Computed values

Task: estimate the DFT-LDA result for AlGaTeSe4 (I-4).
Answer: enthalpy of formation -0.5 eV atom⁻¹

Q: What does HSE06 hybrid DFT give for Pt2CuIn (I4/mmm) (remark: doubtful: it includes the strain energy of another functional's geometry)?
A: The enthalpy of formation is -0.5 eV atom⁻¹.

Task: estimate the MS1 result for Ba2Pb2Hf3ZrO12 (P-4m2) (remark: doubtful: it includes the strain energy of another functional's geometry).
Answer: enthalpy of formation -3.0 eV atom⁻¹

Q: What does PET-OMAD-S (machine-learned potential) give for RhZnSn (F-43m)?
A: The enthalpy of formation is -0.3 eV atom⁻¹.

Task: estimate the r2SCAN+D3(BJ) result for ordered Sb2Se1.5Te1.5 (Cm).
Answer: enthalpy of formation -0.2 eV atom⁻¹

Q: What does HSE06 hybrid DFT give for HfPtPd2 (Cmcm) (remark: doubtful: it includes the strain energy of another functional's geometry)?
A: The enthalpy of formation is -1.1 eV atom⁻¹.

Task: estimate the DFT (PBEsol) result for MgSn5 (P-62m).
Answer: enthalpy of formation 0.0 eV atom⁻¹

Task: estimate the PET-OMat-S (machine-learned potential) result for Sc3BiSeS5 (P21/m).
Answer: enthalpy of formation -1.5 eV atom⁻¹

Task: estimate the r2SCAN+SOC result for Sn3Ge4 (C2/m) (remark: doubtful: it includes the strain energy of another functional's geometry).
Answer: enthalpy of formation 0.0 eV atom⁻¹

Task: estimate the HSE06 hybrid DFT result for NbMoAs3 (Cm) (remark: doubtful: it includes the strain energy of another functional's geometry).
Answer: enthalpy of formation -0.4 eV atom⁻¹

Q: What does r2SCAN meta-GGA give for InAuCuBi (P3m1)?
A: The enthalpy of formation is -0.1 eV atom⁻¹.

Task: estimate the optB88-vdW result for Zn4RuO6 (R-3c) (remark: doubtful: it includes the strain energy of another functional's geometry).
Answer: enthalpy of formation -1.3 eV atom⁻¹

Q: What does vdW-DF-cx give for ordered In0.875Al0.125P0.125Sb0.875 (Pm) (remark: doubtful: it includes the strain energy of another functional's geometry)?
A: The enthalpy of formation is 0.0 eV atom⁻¹.

Task: estimate the r2SCAN meta-GGA result for FeNi5B4 (C2/m) (remark: doubtful: it includes the strain energy of another functional's geometry).
Answer: enthalpy of formation -0.2 eV atom⁻¹

Task: estimate the HSE06 hybrid DFT result for Cs2CaZn2Se4 (C2/m).
Answer: enthalpy of formation -1.3 eV atom⁻¹

Task: estimate the rSCAN result for Rb2GeClI3 (Immm) (remark: doubtful: it includes the strain energy of another functional's geometry).
Answer: enthalpy of formation -1.3 eV atom⁻¹

Task: estimate the DFT-LDA result for Sn2PtS6 (C2/m) (remark: doubtful: it includes the strain energy of another functional's geometry).
Answer: enthalpy of formation -0.6 eV atom⁻¹

Task: estimate the DFT-LDA result for SnGeO3 (Cmcm) (remark: doubtful: it includes the strain energy of another functional's geometry).
Answer: enthalpy of formation -1.7 eV atom⁻¹

Task: estimate the PET-MAD-S 1.6 (machine-learned potential) result for Ca5Ga (P4/mmm).
Answer: enthalpy of formation -0.2 eV atom⁻¹

Q: What does r2SCAN meta-GGA give for V2Te3 (R-3) (remark: not the ground state)?
A: The enthalpy of formation is -0.5 eV atom⁻¹.

Task: estimate the HSE06 hybrid DFT result for BaMg2PNO8 (P3).
Answer: enthalpy of formation -2.1 eV atom⁻¹

Task: estimate the mBEEF result for TaPd2 (Immm) (remark: doubtful: it includes the strain energy of another functional's geometry).
Answer: enthalpy of formation -0.5 eV atom⁻¹

Q: What does DFT (PBEsol) give for Na2GeSe3 (P21/c)?
A: The enthalpy of formation is -0.7 eV atom⁻¹.

Task: estimate the PET-OMat-S (machine-learned potential) result for ordered FeSi1.75Ge0.25 (Imm2).
Answer: enthalpy of formation -0.1 eV atom⁻¹

Task: estimate the PET-OMat-S (machine-learned potential) result for ordered Hf0.75Zr0.25CoNiZn (P-43m).
Answer: enthalpy of formation -0.4 eV atom⁻¹

Task: estimate the vdW-DF-cx result for Ag2Cu2Cd2SnGeSe8 (C2) (remark: doubtful: it includes the strain energy of another functional's geometry).
Answer: enthalpy of formation -0.2 eV atom⁻¹

Task: estimate the mBEEF result for ordered As2Sb2Te0.5Se2.5 (P2/m) (remark: doubtful: it includes the strain energy of another functional's geometry).
Answer: enthalpy of formation 0.0 eV atom⁻¹

Q: What does DFT-LDA give for CdMgZn3O5 (P1) (remark: doubtful: it includes the strain energy of another functional's geometry)?
A: The enthalpy of formation is -1.9 eV atom⁻¹.

Q: What does optB88-vdW give for ordered Ta0.5Nb1.5CN (P-6m2) (remark: doubtful: it includes the strain energy of another functional's geometry)?
A: The enthalpy of formation is -1.0 eV atom⁻¹.

Q: What does r2SCAN meta-GGA give for HfPt2Se3Te3 (Cm) (remark: doubtful: it includes the strain energy of another functional's geometry)?
A: The enthalpy of formation is -0.7 eV atom⁻¹.

Q: What does AM05 give for NaTl2BiI6 (R3) (remark: doubtful: it includes the strain energy of another functional's geometry)?
A: The enthalpy of formation is -0.7 eV atom⁻¹.

Task: estimate the DFT-LDA result for Ti6C2N (P42/mnm) (remark: doubtful: it includes the strain energy of another functional's geometry).
Answer: enthalpy of formation -1.0 eV atom⁻¹